Relaxed structures from a DFT study of these cases:
- cleavage on the (111) plane of InP (F-43m)
- the (111) surface of InP (F-43m)

They can include metastable forms, forms that only their symmetry keeps from distorting, and reference structures, such as a clean host or a free molecule. Many lattices were held, and may come from another functional. Learned potentials proposed many of the starting structures, and made any amorphous part.

A slab (6 In and 6 P atoms), relaxed in r2SCAN with the first 4 atoms held:
12
Lattice="4.1764 0 0 2.0882 3.6169 0 0 0 30.4" pbc="T T F"
P 4.176 2.411 13.07
In 0 0 13.923
P 0 0 16.48
In 2.088 1.206 17.333
P 0 0 6.279
In 2.088 1.206 7.042
P 2.088 1.206 9.669
In 4.176 2.411 10.479
P 2.088 1.206 19.922
In 4.176 2.411 20.746
P 4.176 2.411 23.356
In 0 0 24.161

A slab (6 In and 6 P atoms, net moment 1.4 μB), relaxed in r2SCAN with the first 4 atoms held:
12
Lattice="4.1764 0 0 2.0882 3.6169 0 0 0 30.4" pbc="T T F"
P 4.176 2.411 13.07
In 0 0 13.923
P 0 0 16.48
In 2.088 1.206 17.333
P 4.175 0.015 6.325
In 2.087 1.221 7.056
P 2.096 1.211 9.665
In 4.184 2.416 10.493
P 2.09 1.205 19.908
In 4.177 2.411 20.744
P 4.193 2.409 23.333
In 2.106 3.615 24.152

A slab (24 In and 24 P atoms, net moment 5.4 μB), relaxed in r2SCAN with the first 16 atoms held:
48
Lattice="8.3528 0 0 4.1764 7.2338 0 0 0 30.4" pbc="T T F"
P 4.176 2.411 13.07
P 8.353 2.411 13.07
P 6.265 6.028 13.07
P 10.441 6.028 13.07
In 0 0 13.923
In 4.176 0 13.923
In 2.088 3.617 13.923
In 6.265 3.617 13.923
P 0 0 16.48
P 4.176 0 16.48
P 2.088 3.617 16.48
P 6.265 3.617 16.48
In 2.088 1.206 17.333
In 6.265 1.206 17.333
In 4.176 4.823 17.333
In 8.353 4.823 17.333
P 0 0 6.321
P 4.176 0 6.321
P 2.088 3.617 6.321
P 6.265 3.617 6.321
In 2.088 1.206 7.051
In 6.265 1.206 7.051
In 4.176 4.823 7.051
In 8.353 4.823 7.051
P 2.088 1.206 9.663
P 6.265 1.206 9.663
P 4.176 4.823 9.663
P 8.353 4.823 9.663
In 4.176 2.411 10.49
In 8.353 2.411 10.49
In 6.265 6.028 10.49
In 10.441 6.028 10.49
P 2.088 1.206 19.91
P 6.265 1.206 19.91
P 4.176 4.823 19.91
P 8.353 4.823 19.91
In 4.176 2.411 20.747
In 8.353 2.411 20.747
In 6.265 6.028 20.747
In 10.441 6.028 20.747
P 4.176 2.411 23.336
P 8.353 2.411 23.336
P 6.265 6.028 23.336
P 10.441 6.028 23.336
In 0 0 24.157
In 4.176 0 24.157
In 2.088 3.617 24.157
In 6.265 3.617 24.157

A slab (24 In and 24 P atoms), relaxed in r2SCAN with the first 8 atoms held:
48
Lattice="8.3528 0 0 4.1764 7.2338 0 0 0 33.8" pbc="T T F"
P 2.087 3.614 16.48
P 6.263 3.614 16.48
P 4.175 7.231 16.48
P 8.351 7.231 16.48
In 2.087 1.203 17.333
In 6.263 1.203 17.333
In 4.175 4.82 17.333
In 8.351 4.82 17.333
P 1.665 1.447 7.38
P 3.753 5.064 7.38
In 7.676 0.387 7.602
In 9.764 4.004 7.602
P 6.299 1.182 9.632
P 1.964 1.274 9.568
P 8.388 4.799 9.632
P 4.052 4.891 9.568
In 4.147 2.425 10.369
In 6.235 6.042 10.369
In 8.268 2.457 10.681
In 10.357 6.074 10.681
P 4.185 2.403 12.958
P 6.273 6.02 12.958
P 8.355 2.406 13.171
P 10.443 6.023 13.171
In 4.149 0.012 13.933
In 6.237 3.629 13.933
In 2.126 3.592 13.952
In 4.214 7.209 13.952
P 2.062 1.217 19.865
P 6.276 1.196 19.876
P 4.151 4.834 19.865
P 8.364 4.813 19.876
In 4.172 2.41 20.681
In 6.261 6.027 20.681
In 8.34 2.415 20.81
In 10.428 6.032 20.81
P 4.132 2.433 23.189
P 6.221 6.05 23.189
P 8.295 2.441 23.38
P 10.383 6.058 23.38
In 8.302 0.026 24.239
In 4.081 0.052 24.179
In 10.39 3.643 24.239
In 6.169 3.669 24.179
In 3.612 2.734 26.408
In 5.7 6.351 26.408
P 3.782 0.224 26.744
P 5.87 3.841 26.744

A slab (24 In and 24 P atoms, net moment 0.9 μB), relaxed in r2SCAN with the first 8 atoms held:
48
Lattice="8.3528 0 0 4.1764 7.2338 0 0 0 33.8" pbc="T T F"
P 2.087 3.614 16.48
P 6.263 3.614 16.48
P 4.175 7.231 16.48
P 8.351 7.231 16.48
In 2.087 1.203 17.333
In 6.263 1.203 17.333
In 4.175 4.82 17.333
In 8.351 4.82 17.333
P 1.689 1.433 7.399
P 3.778 5.049 7.399
In 7.682 0.384 7.565
In 9.77 4.001 7.565
P 6.317 1.172 9.632
P 1.98 1.265 9.584
P 8.405 4.789 9.632
P 4.068 4.882 9.584
In 4.171 2.411 10.371
In 6.259 6.028 10.371
In 8.281 2.45 10.678
In 10.369 6.067 10.678
P 4.189 2.401 12.962
P 6.277 6.018 12.962
P 8.36 2.404 13.173
P 10.448 6.021 13.173
In 4.154 0.01 13.93
In 2.129 3.59 13.95
In 6.242 3.627 13.93
In 4.217 7.207 13.95
P 2.059 1.219 19.867
P 6.271 1.199 19.879
P 4.147 4.836 19.867
P 8.359 4.816 19.879
In 4.167 2.413 20.682
In 6.256 6.03 20.682
In 8.336 2.418 20.807
In 10.424 6.035 20.807
P 4.128 2.436 23.192
P 6.217 6.053 23.192
P 8.288 2.446 23.381
P 10.376 6.062 23.381
In 8.297 0.029 24.231
In 4.075 0.055 24.182
In 10.385 3.646 24.231
In 6.163 3.672 24.182
In 3.6 2.741 26.409
In 5.689 6.357 26.409
P 3.768 0.233 26.746
P 5.856 3.849 26.746

A slab (24 In and 24 P atoms), relaxed in r2SCAN with the first 16 atoms held:
48
Lattice="8.3528 0 0 4.1764 7.2338 0 0 0 30.4" pbc="T T F"
P 4.174 2.411 13.07
P 8.35 2.411 13.07
P 6.262 6.028 13.07
P 10.439 6.028 13.07
In 4.174 0 13.923
In 8.35 0 13.923
In 6.262 3.617 13.923
In 10.439 3.617 13.923
P 4.174 0 16.48
P 8.35 0 16.48
P 6.262 3.617 16.48
P 10.439 3.617 16.48
In 2.086 1.206 17.333
In 6.262 1.206 17.333
In 4.174 4.823 17.333
In 8.35 4.823 17.333
P 4.174 4.147 5.6
P 8.35 4.146 5.6
In 2.086 3.038 6.533
In 6.262 3.038 6.533
In 4.174 6.065 7.297
In 8.35 6.066 7.297
P 2.086 0.504 7.439
P 6.262 0.504 7.439
P 2.086 1.073 9.592
P 6.262 1.073 9.592
P 4.174 4.853 9.622
P 8.35 4.853 9.622
In 4.174 2.394 10.411
In 8.35 2.394 10.41
In 6.262 5.929 10.58
In 10.438 5.929 10.58
P 2.076 1.205 19.918
P 6.272 1.205 19.918
P 4.174 4.841 19.918
P 8.35 4.83 19.866
In 4.174 2.419 20.725
In 8.35 2.455 20.747
In 6.294 6.015 20.753
In 10.407 6.015 20.753
P 4.174 2.423 23.359
P 8.35 2.639 23.354
P 6.45 5.93 23.36
P 10.25 5.93 23.36
In 1.986 1.159 23.602
In 6.362 1.159 23.602
In 4.174 4.95 23.616
In 8.35 4.831 25.137

A slab (24 In and 24 P atoms), relaxed in r2SCAN with the first 12 atoms held:
48
Lattice="8.3528 0 0 4.1764 7.2338 0 0 0 33" pbc="T T F"
P 0 0 15.628
P 4.176 0 15.628
P 2.088 3.617 15.628
P 6.264 3.617 15.628
In 2.088 1.205 16.48
In 6.264 1.205 16.48
In 4.176 4.822 16.48
In 8.353 4.822 16.48
P 2.088 1.205 19.038
P 6.264 1.205 19.038
P 4.176 4.822 19.038
P 8.353 4.822 19.038
In 2.085 3.613 7.554
P 6.261 1.203 8.589
P 2.085 1.347 8.845
P 4.048 4.746 8.845
P 8.476 4.746 8.845
In 6.262 6.024 9.283
In 4.332 2.314 9.773
In 8.189 2.315 9.773
In 10.439 6.21 9.772
P 6.261 6.024 12.002
P 4.182 2.402 12.302
P 8.343 2.403 12.302
P 10.438 6.032 12.302
In 2.086 3.612 13.072
In 6.262 3.66 13.062
In 4.213 7.206 13.064
In 8.309 7.205 13.063
In 4.174 2.413 19.865
In 8.355 2.416 19.892
In 6.268 6.027 19.894
In 10.439 6.023 19.892
P 4.178 2.412 22.401
P 8.353 2.433 22.457
P 6.283 6.017 22.458
P 10.422 6.019 22.456
In 0 0 23.256
In 4.176 0.048 23.353
In 2.13 3.595 23.352
In 6.224 3.593 23.356
P 4.177 0.286 25.941
P 2.336 3.475 25.938
P 6.021 3.474 25.943
P 4.178 7.232 25.871
In 8.355 2.586 26.003
In 6.421 5.939 26.004
In 10.286 5.939 26.003
